* monoclinic HfO2, C replacing O complexed with Zr replacing Hf (C_O–Zr_Hf), charge -1, spin 1/2, on the O site with 4 Hf at a mean 2.20 Å, about C1 symmetry, nucleus: O with 4 Hf at 2.15 to 2.23 Å, 2.68 Å from the atom with the most spin: HSE06 (remark: this charge is never the stable one) ¹⁷O isotropic hyperfine coupling constant -11.6 MHz, electron–nuclear dipolar coupling constant T for ¹⁷O (A∥ = A_iso + 2T) -5.38 MHz, electric quadrupole interaction constant eQV_zz/h of O-17 -0.70 MHz, EFG asymmetry parameter η 0.22, Voronoi atomic spin population ρ 0.034 electrons, net s-electron spin within the atom's projector augmented-wave sphere 0.001 electrons
* Mo in Im-3m, cleavage through a sheet of S on Mo sites in the (100) plane, 2.52 S per nm² or 1 per 4 primitive cells of the plane, neutral cell, cut between atomic planes 1.58 Å apart: r²SCAN (remark: not checked against measurements; r2SCAN probably overstates the clean faces' magnetism) W_sep(with S) − W_sep(pure) per S atom for rigid cleavage -3.01 eV, peak tensile stress in unrelaxed cleavage 37.3 GPa, change in peak cohesive stress (σ_max − σ_max,pure)/σ_max,pure -12.9 %
* BCl3/GaAs(110)-(OH,H) with one OH on every top Ga and one H on every top As, coverage 0.74 per nm², reacted: split into BOHCl2 (with OH from the surface, unbound) and Cl (on Ga), 1 B-Cl bond opened: rev-vdW-DF2//r2SCAN+rVV10 (remark: not checked against measurements; the surface is metastable, as it has a lower form; other products may be lower) ΔE_ads, reactive, from the gas phase (exothermic < 0) -2.18 eV
* zinc-blende AlAs in F-43m, vacancy of As, net spin 1 μB at charge 0 and 0 μB at charge -1: HSE06 (remark: one charge is never the lowest (negative U); from an extrapolated curve; such barriers missed their lab check, and real ones can be far lower) classical hole capture barrier at charge -1 from the configuration coordinate diagram 0.81 eV
* wurtzite GaN in P63mc, Ca on Ga's site next to P on N's site, charge 0, spin 1/2, about C3v symmetry, nucleus: Ga with 3 N at 1.91 to 1.95 Å and 1 P at 2.23 Å, 2.23 Å from the atom with the most spin, mean of 3 alike: DD-PBE0 on HSE06 geometries nuclear quadrupole coupling constant (NQCC) of gallium-69 18.1 MHz, Voronoi atomic spin population ρ 0.005 electrons
* gaseous BiCl2, name: bismuth dichloride: binary-encounter-Bethe (BEB) theory on G0W0 levels//ωB97X-D3(BJ) (remark: this method missed its lab check) maximum total electron ionization cross section σ_max 12.1 Å²
* the gas-phase ligand exchange NbHF4 + BH3 → NbH2F3 + BH2F: collision-limit rate theory on PBE0-D3(BJ)//ωB97X-D3(BJ) (remark: not checked against measurements; no saddle was found, and the real rate may be far lower) common logarithm of an upper bound on the second-order rate coefficient in cm³ molecule⁻¹ s⁻¹ at 100 °C in the infinite-pressure limit -11.7, common logarithm of an upper bound on the second-order rate coefficient in cm³ molecule⁻¹ s⁻¹ at 200 °C in the infinite-pressure limit -11.0, common logarithm of an upper bound on the second-order rate coefficient in cm³ molecule⁻¹ s⁻¹ at 300 °C in the infinite-pressure limit -10.6, common logarithm of an upper bound on the second-order rate coefficient in cm³ molecule⁻¹ s⁻¹ at 400 °C in the infinite-pressure limit -10.3
* the gas-phase dissociative ionization e⁻ + In(NH2)(NHtBu)2 → In(NHtBu)2⁺ + NH2 + 2 e⁻: ωB97M-V//ωB97X-D3(BJ) (remark: not checked against measurements) 0 K thermochemical limit for the reaction 9.02 eV
* α-quartz SiO2, Ga replacing Si complexed with interstitial K (Ga_Si–K_i), charge +1, spin 1/2, about C1 symmetry, nucleus: O with 2 Si at 1.60 to 1.63 Å, 2.52 Å from the atom with the most spin: HSE06 (remark: HSE06, which gave the structure, may spread the hole too far) ¹⁷O isotropic hyperfine coupling constant -15.5 MHz, electron–nuclear dipolar coupling constant T for ¹⁷O (A∥ = A_iso + 2T) -12.1 MHz, electric quadrupole interaction constant eQV_zz/h of O-17 -4.92 MHz, EFG asymmetry parameter η 0.18, Voronoi atomic spin population ρ 0.066 electrons, net s-electron spin within the atom's projector augmented-wave sphere 0.002 electrons
* θ-Al2O3 in C2/m, monoclinic, Mg replacing Al (Mg_Al), charge +1, spin 1, on the Al site with 6 O at a mean 1.93 Å, about Cs symmetry, nucleus: Mg with 6 O at 1.94 to 2.12 Å, part of the defect, 2.11 Å from the atom with the most spin: HSE06 (remark: the isotropic part lacks core polarization) ²⁵Mg HFC principal component Aii (smallest in magnitude) 1.66 MHz, principal value of A(²⁵Mg) with the second-largest magnitude 1.84 MHz, ²⁵Mg HFC principal component Aii (largest in magnitude) 2.12 MHz
* a-GaZnO (Ga:Zn = 1:5), O atom (bonded to 1 Ga and 3 Zn; 2.63 Å from the defect) at an O vacancy with one H 2.1 Å away (charge -1; as H on metal; the missing O was bonded to 1 Ga and 2 Zn; the metals nearest to the vacant site are Ga at 1.4 Å, Zn at 1.7 Å, Zn at 1.7 Å, Zn at 2.9 Å and Ga at 3.2 Å): r²SCAN (remark: such values missed their lab check; a learned potential made the glass; metals trap two of the electrons, and in HSE06 such forms are almost never as stable as charge +1) ¹⁷O QCC (C_Q) -3.58 MHz, EFG asymmetry parameter η 0.24
* AlH(CH3)2 adsorbed on the N(CH3)2-precovered Al-terminated Al3Ta(110) surface (3.6 N(CH3)2/nm²), simulation cell of 1.4 nm² in the surface plane: rev-vdW-DF2 (remark: this method missed its lab check on clean surfaces) chemisorption or physisorption energy (negative if bound) -1.03 eV, weakening of adsorption relative to the clean surface (positive if weaker) 0.67 eV
* cubic diamond (C), Pt on a lattice site (Pt_C), charge +1, spin 1/2, about C3v symmetry, nucleus: C with 3 C at 1.50 Å and 1 Pt at 1.86 Å, with the most spin: r2SCAN on HSE06 geometries Voronoi atomic spin population ρ 0.359 electrons
* initially bare amorphous InGaZnO4 surface at an adsorbed HBr coverage of 7.7 nm⁻², lateral cell area of 1.16 nm²: r2SCAN+rVV10 (remark: a rebuilt layer, which a real surface needn't reach; from a provisional projection; one patch of a glass that a learned potential made) mean ICOHP of the intact back bonds to Ga, In, Zn before the modification (surface O bonded to 1 H of the added atoms) -4.34 eV
* SiCl2 adsorbed on Si-terminated Mo3Si(110) precovered with 8.9 C per nm², 1.35 nm² cell: r2SCAN+rVV10//rev-vdW-DF2 (remark: the same calculation in rev-vdW-DF2 missed its lab check on clean surfaces; the surface itself rearranges; an adsorbed state may be short-lived; may include a further rebuilding of the surface) chemisorption or physisorption energy (negative if bound) -2.25 eV, weakening of adsorption relative to the clean surface (positive if weaker) 0.42 eV
* the reaction Ru(dmbd)(CO)3* → Ru(CH3C(CH)C(CH2)CH3)(CO)3* + H* on Ru(10-15) precovered with 11.8 H per nm², 1.69 nm² cell, dmbd: 2,3-dimethylbutadiene: r2SCAN+rVV10//rev-vdW-DF2 (remark: the same calculation in rev-vdW-DF2 missed its lab check on clean surfaces' barriers; the clean surface was searched harder than the layer; it binds differently on the clean surface) ΔΔE_TS (covered − clean, each vs. gas phase) 2.39 eV